DFT results

compound, case, functional, remark, free-surface segregation energy from a substitutional site in bulk RhAl (negative if bound) (solute on the RhAl fracture surface) [eV]
silicon substituted for aluminum at the coincidence interface of RhAl(110) and oxygen-terminated alpha-quartz SiO2(0001), "one solute per 1.25 nm² of interface, lattice-matched at 10:6 surface cells with a 0° twist, mismatch strain of 0.9% and -1.1% taken up by SiO2", r2SCAN meta-GGA, "not checked against measurements; an idealized interface, with no sites tried inside the SiO2; the partner has distorted; the conductor would break within itself first; the fracture surfaces are metastable; the bare oxygen-rich face may have a lower form", -2.17